NbCo2 (P63/mmc, no. 194) | MS0 | N(E) within ~0.4 eV of EF 1.000 states/eV per atom | near-EF spin polarization 13.40 % | largest local magnetic moment (spin contribution) 1.411 Bohr magnetons